{"compound": "Al2O3 (amorphous, clean surface)", "system": "etch step CF3I(g) → CF3 (on 1 O) + I (on 1 Al), with the surface's O-Al and O-Al formed, and O-Al parted (CF3I breaking its C-I bond), periodic slab with a lateral area of 1.11 nm²", "method": "transition-state theory on RPBE//r²SCAN+rVV10", "remark": "not checked against measurements; one patch of a glass that a learned potential made", "log10 of the elementary-step rate per free surface site in s⁻¹ from the gas at p = 1 Torr and T = 25 °C": -25.8, "log10 of the elementary-step rate per free surface site in s⁻¹ from the gas at p = 1 Torr and T = 250 °C": -14.1, "log10 of the elementary-step rate per free surface site in s⁻¹ from the gas at p = 1 Torr and T = 600 °C": -7.7}
{"compound": "oxidative attack of HO2⁻ on the Si–Si bond of the Si(SiH3)F2–SiH3 cluster model of Si in water", "system": "1 further explicit water, etchant at 1 mol/L, an alternative to the lowest path found, multistep oxidation", "method": "PBE0-D3(BJ)/SMD//B3LYP-D4", "remark": "this method missed its lab check; rough, as a constrained structure stands in for a saddle; with so few waters the barrier may be far off", "free energy of activation ΔG_act (25 °C, max. rise from reactants or any prior minimum) [kJ mol⁻¹]": 29.5}
{"compound": "diamond cubic Si", "system": "W_Si, charge -1, spin 1/2, about D2d symmetry, nucleus: W with 4 Si at 2.41 Å, part of the defect and with the most spin", "method": "DD-PBE0 on HSE06 geometries", "remark": "transition-metal guests' couplings missed their lab check; the orbital term is left out, and may be large; the isotropic part lacks core polarization", "anisotropic ¹⁸³W hyperfine coupling constant b (A∥ = a + 2b) [MHz]": 15.0}
{"compound": "Sb at the [1-10] Σ11 (332) symmetric tilt grain boundary in bcc Mo", "system": "solute concentration at the boundary of 1 atom/0.93 nm²", "method": "DFT-r2SCAN", "remark": "this method missed its lab check", "energy change on moving the solute from a substitutional site in bulk Mo to the most stable segregation site [eV]": -0.81}
{"compound": "ordered Hf0.5Zr0.5O2", "space_group": "No. 7", "system": "Ag_Hf, polar orthorhombic, Hf–Zr ordered on alternate (001) planes, defect charge +1, spin 1, roughly C1-symmetric", "method": "DD-PBE0 on HSE06 geometries", "remark": "a lower, rearranged state exists", "total net spin on silver atoms [electrons]": 0.07, "total net spin on hafnium atoms [electrons]": -0.01, "total net spin on oxygen atoms [electrons]": 1.98, "total net spin on zirconium atoms [electrons]": -0.04}
{"compound": "Ni3Si", "space_group": "Pm-3m", "system": "Rh migration by the interstitial mechanism", "method": "DFT-r2SCAN", "Bader charge of Rh in the lowest-energy configuration [e]": -0.47, "magnetic moment of Rh in the lowest-energy state [μB]": 0.07, "defect-induced volume change upon relaxation, lowest-energy state [Å3]": 22.8, "nearest rhodium-silicon separation in the lowest-energy state [Å]": 2.51, "nearest rhodium-nickel separation in the lowest-energy state [Å]": 2.54}
{"compound": "α-quartz SiO2", "space_group": "P3221", "system": "P on Si's site next to P on Si's site, net spin 0 μB at charge +2 and 1 μB at charge +1", "method": "DD-r²SCAN", "remark": "one charge is never the lowest (negative U); the pair isn't bound at some charges; such values missed their lab check", "vertical electron photoionization energy of the defect in charge state +1 [eV]": 8.22, "E_em for hole capture at q = +1 (vertical, if radiative) [eV]": 2.36}
{"compound": "4H-SiC", "space_group": "No. 186", "system": "B_Si-Be_Si, 4H structure, charge state -1, at the silicon site coordinated by 4 carbon atoms at 1.89 to 1.90 Å", "method": "DFT-r2SCAN", "net Bader charge of one silicon atom located 4.4 Å from the centre of the defect [e]": 2.72}